strontium disilicide (SrSi2) (I4/mmm) was studied in optB88-vdW, where its lowest optical phonon at the zone centre (negative if imaginary) equals 165.1 cm⁻¹.
Within PBE+U, Mn3Cu2TeO8 (R-3m) is found to have a volume of 12.2 Å³/atom.
VNbO5 (Pm) was studied in PET-OMat-S+D3(BJ) (machine-learned potential) (remark: without LO-TO splitting), where its highest zone-center phonon frequency equals 823 cm-1.
Within r2SCAN meta-GGA, Mn6RuPdN2 (P4/mmm) is found to have a density of states within about 0.2 eV of the Fermi level of 0.733 states/eV per atom, a spin polarisation near the Fermi level of -19.74 % and a largest spin moment on one atom of 3.361 μB.
Ba2TiSnO6 (P4/mmm) (+2% uniaxial strain along [001], other dimensions held) was studied in DFT (PBEsol), where its calculated smallest direct gap equals 2.760 eV.
Within EAM (force field), Fe5Co2Pd2Ni (Amm2) (+2% uniaxial strain along [100]) (remark: doubtful: it relaxed to a cell whose proportions differ from the given one's by over 8%) is found to have an energy relative to the unstrained cell of 0.852 meV/atom and a uniaxial stress, positive in tension of 1.082 GPa.
K4SbNbO6 (P3) was studied in DFT (PBE) (remark: doubtful: the cell is unstable against strain in DFT), where its elastic constant C11 equals 48.54 GPa, its elastic constant C12 equals 50.55 GPa, its elastic constant C13 equals 1.09 GPa, its elastic constant C33 equals 104.5 GPa and its elastic constant C44 equals 2.56 GPa.
Y2ScInN4 (Cm) (-1% biaxial strain in the (001) plane) was studied in DFT (PBEsol), where its lattice constant a equals 10.91 Å, its lattice constant b equals 3.311 Å, its lattice constant c equals 5.812 Å, its density equals 6.300 g/cm³, its mean distance to the nearest neighbour equals 2.280 Å and its shortest distance from In to its first shell of neighbours equals 2.299 Å.
Heusler MnCo2Si was studied in DFT (PBE), where its density of states within about 0.2 eV of the Fermi level equals 0.292 states/eV per atom, its mean Fermi velocity equals 5.320 10⁵ m/s, its spin polarisation near the Fermi level equals 99.43 % and its largest spin moment on one atom equals 2.851 μB. Measurements on MnCo2Si (Fm-3m) find an ordered moment of 3.6 μB (L21, for Mn).
ordered Zr0.5Ti0.5Si2 (Amm2) (+1% biaxial strain in the (001) plane) was studied in DFT (PBE), where its calculated band gap equals 0.00 eV.
Within r2SCAN meta-GGA, ordered Ge1.5Si1.5N4 (Pm) is found to have a calculated smallest direct gap of 3.923 eV.
ordered CdSe0.5S0.5 (P-4m2) (+2% uniaxial strain along [100], other dimensions held) was studied in DFT (PBEsol), where its hole mass (harmonic mean over directions) equals 0.190 m_e, its energy relative to the unstrained cell equals 2.257 meV/atom and its uniaxial stress, positive in tension equals 1.641 GPa.
ordered Ga0.5Al0.5N (P3m1) was studied in PBEsol+D3(BJ), where its calculated smallest direct gap equals 2.826 eV.
Au2PdSn3 (P-3m1) was studied in DFT (PBEsol), where its formation energy equals -0.33 eV/atom.
Within rigid-ion Morse (force field), GeSiO4 (P-3m1) is found to have a volume of 18.9 Å³/atom.
WRuIr2 (Pmm2) (-1% uniaxial strain along [001]) was studied in DFT (PBEsol), where its longest distance from Ir to its first shell of neighbours equals 2.782 Å and its mean transverse strain equals 0.243 %.